According to r2SCAN+rVV10//rev-vdW-DF2, scission of surface-bound CHCCHCHCO into surface-bound CHCHCCH and CO on Ir(100) (remark: not checked against measurements) has a reaction energy (each species adsorbed separately) of -1.03 eV.

According to RPBE//rev-vdW-DF2, the reaction Ni(tmeda)Cl2* + Al(CH3)3* → Ni(tmeda)Cl* + Al(CH3)3Cl* on Al-terminated NiAl(100) (tmeda: tetramethylethylenediamine) (remark: this method puts whole depositions too far uphill; a bond is so stretched that an adsorbate may be little more than its pieces) has a reaction energy (each species adsorbed separately) of -0.09 eV.

At the optB88-vdW//rev-vdW-DF2 level, the reaction HI* → H* + I* on Al/Cu-terminated θ-CuAl2(101) (remark: not checked against measurements) shows a reaction energy (each species adsorbed separately) of -1.67 eV.

According to RPBE//rev-vdW-DF2, SiHSi(ads) → SiH(ads) + Si(ads) on the Rh(100) surface (remark: not checked against measurements; an adsorbate has partly split) has a reaction energy (each species adsorbed separately) of -0.13 eV.

At the r2SCAN+rVV10//rev-vdW-DF2 level, dissociation of adsorbed cyclo[CH(CH3)CH2CH2CH2CH2] into adsorbed cyclo[C(CH3)CH2CH2CH2CH2] and adsorbed H on the Al-terminated D023 ZrAl3(110) slab (remark: not checked against measurements) shows a reaction energy (each species adsorbed separately) of 0.26 eV.

At the r2SCAN+rVV10 level, the ligand transfer F* + Ga(NMe2)3 → NMe2* + GaF(NMe2)2, which hands NMe2 to a top Si atom (originally bonded to 3 O and 1 F) on non-crystalline SiO2 with 4.1 F atoms per square nanometre (1.45 nm² cell) (remark: not checked against measurements; one patch of a glass that a learned potential made; other bonds change too; the surface is metastable, as it has a lower form) shows a reaction energy (from the separated reactants to the separated products) of 0.02 eV, a reaction energy (from the separated reactants to the adsorbed products, before desorption) of -1.01 eV and a desorption energy of the gaseous product of 1.03 eV.

According to RPBE//rev-vdW-DF2, the reaction Al(iPr-amd)(CH3)* → Al(iPr-amd)* + CH3* on Al/Cu-terminated η2-CuAl(001) (axes b < c < a) (iPr-amd: N,N'-diisopropylacetamidinate) (remark: this method puts whole depositions too far uphill) has a reaction energy (each species adsorbed separately) of 0.12 eV.

According to rev-vdW-DF2//r2SCAN+rVV10, the reaction GeH3* → GeH2* + H* (decomposition of an adsorbed fragment; the group's H moves to a surface Si atom that is two bonds from its site, and its Ge atom bonds to a surface Si atom that is bonded to its site) at two neighbouring rebonded atoms at a step's foot (Si-GeH3 and Si-H) on 2×1-reconstructed Si(001) with rebonded SB steps and no spectator adsorbates (4.73 nm² cell) (remark: not checked against measurements; a bare dimer is flat rather than buckled in some state; a structure isn't fully relaxed; its electronic state is in doubt; the steps were kept buckled, though a level form with spins is lower in some methods) has a reaction energy (to the product, at the best site found) of -0.06 eV.

According to rev-vdW-DF2, the decomposition of SiH2I2* to SiHI2* + H* over Ni/Si-terminated NiSi(111) in the presence of coadsorbed CO (8.6 nm⁻²) (1.16 nm² cell) (remark: not checked against measurements; the surface itself rearranges; it may split as it lands; the layer rearranges into a higher form than its reference, and a lower one may exist) has a reaction energy (each species adsorbed separately) of 0.38 eV.

According to rev-vdW-DF2//r2SCAN+rVV10, the reaction AsH* → As* + H* (decomposition of an adsorbed fragment; the group's H moves to a surface Ge atom that is two bonds from its site) bridging the two atoms of one dimer (Ge and Ge) on clean Ge(001)-(2×1) apart from the reaction site (2.56 nm² cell) (remark: not checked against measurements) has a reaction energy of 0.49 eV.

At the rev-vdW-DF2 level, the reaction SiI2N(CH3)2* → SiIN(CH3)2* + I* on Si/Ti-terminated Ti5Si3(0001) (remark: not checked against measurements; the program warned about an electronic state) shows a reaction energy (each species adsorbed separately) of -1.31 eV.

At the r2SCAN+rVV10//rev-vdW-DF2 level, Al(N(CH3)2)2Cl* decomposition to Al(N(CH3)2)2* + Cl* on the Al termination of Ni2Al3(10-11) (remark: this method puts whole depositions too far uphill) shows a reaction energy (each species adsorbed separately) of 0.33 eV.